{"formula": "gaseous SbH(NMe2)", "case": "name: (dimethylamido)hydridoantimony", "xc": "ωB97M-V//ωB97X-D3(BJ)", "remark": "not checked against measurements", "adiabatic electron affinity [eV]": 1.15}
{"formula": "gaseous LaCl(NMe2)", "case": "name: chloro(dimethylamido)lanthanum", "xc": "ωB97M-V//ωB97X-D3(BJ)", "remark": "not checked against measurements", "adiabatic electron affinity [eV]": 0.86}
{"formula": "gaseous SnH2(NH2)2", "case": "name: diamidodihydridotin", "xc": "ωB97M-V//ωB97X-D3(BJ)", "remark": "not checked against measurements; the ion is at best metastable", "adiabatic electron affinity [eV]": -0.25, "VDE (anion) [eV]": 1.10}
{"formula": "gaseous CH2CH2P(O)(OH)2", "xc": "ωB97M-V//ωB97X-D3(BJ)", "remark": "not checked against measurements", "adiabatic EA (anion rearranges during geometry optimization) [eV]": 3.43}
{"formula": "gaseous SiMeF", "case": "name: fluoro(methyl)silicon", "xc": "r2SCAN-D4//ωB97X-D3(BJ)", "remark": "this method's mean absolute error is over its lab check's limit", "adiabatic electron affinity [eV]": 0.58}
{"formula": "gaseous Mo(SiMe3)F5", "case": "name: pentafluoro(trimethylsilyl)molybdenum", "xc": "B2GP-PLYP-D3(BJ)//ωB97X-D3(BJ)", "remark": "not checked against measurements; lacks the spin-orbit correction; the neutral has a lower form", "EA (adiabatic, anion made up of loosely associated fragments) [eV]": 3.58}
{"formula": "gaseous C7H7 (SMILES Cc1[c]cccc1)", "xc": "ωB97M-V//ωB97X-D3(BJ)", "remark": "not checked against measurements", "adiabatic electron affinity [eV]": 1.14}
{"formula": "gaseous Se(NMe2)2", "case": "name: bis(dimethylamido)selenium", "xc": "ωB97M-V//ωB97X-D3(BJ)", "remark": "not checked against measurements; the ion is at best metastable", "adiabatic electron affinity [eV]": -0.07, "VDE (anion) [eV]": 1.55}
{"formula": "gaseous ZnMe(NHtBu)", "case": "name: (tert-butylamido)(methyl)zinc", "xc": "B2GP-PLYP-D3(BJ)//ωB97X-D3(BJ)", "remark": "not checked against measurements; the ion is at best metastable", "adiabatic electron affinity [eV]": -0.38, "VDE (anion) [eV]": 0.28}
{"formula": "gaseous CuCl(NCMe)", "case": "name: (acetonitrile)chlorocopper", "xc": "B2GP-PLYP-D3(BJ)//ωB97X-D3(BJ)", "remark": "not checked against measurements", "adiabatic electron affinity [eV]": 0.35, "VDE (anion) [eV]": 1.37}
{"formula": "gaseous MnCl(CO)2", "case": "name: dicarbonylchloromanganese", "xc": "r2SCAN-D4//ωB97X-D3(BJ)", "remark": "not checked against measurements; a ground state's spin is unsure", "adiabatic electron affinity [eV]": 2.06, "VDE (anion) [eV]": 2.45}
{"formula": "gaseous Re(OH)4", "case": "name: tetrahydroxorhenium", "xc": "r2SCAN-D4//ωB97X-D3(BJ)", "remark": "not checked against measurements; a ground state's spin is unsure", "adiabatic electron affinity [eV]": 1.44, "VDE (anion) [eV]": 1.85}
{"formula": "gaseous RuMeF", "case": "name: fluoro(methyl)ruthenium", "xc": "B2GP-PLYP-D3(BJ)//ωB97X-D3(BJ)", "remark": "not checked against measurements; a structure keeps a stray imaginary mode", "adiabatic electron affinity [eV]": 1.84, "VDE (anion) [eV]": 1.88}
{"formula": "gaseous NFCl", "case": "name: chlorofluoronitrogen", "xc": "B2GP-PLYP-D3(BJ)//ωB97X-D3(BJ)", "remark": "not checked against measurements; a ground state's spin is unsure", "EA (adiabatic, anion made up of loosely associated fragments) [eV]": 1.75, "vertical detachment energy (VDE) of the anion as a loosely bound fragment complex [eV]": 3.55}
{"formula": "gaseous BeF2", "case": "name: beryllium difluoride", "xc": "CCSD(T)//ωB97X-D3(BJ)", "remark": "not checked against measurements; the ion is at best metastable", "adiabatic electron affinity [eV]": -0.13, "VDE (anion) [eV]": 0.52}
{"formula": "gaseous CHF2I", "case": "name: difluoroiodomethane", "xc": "r2SCAN-D4//ωB97X-D3(BJ)", "remark": "not checked against measurements", "EA (adiabatic, anion made up of loosely associated fragments) [eV]": 1.27, "vertical detachment energy (VDE) of the anion as a loosely bound fragment complex [eV]": 3.24}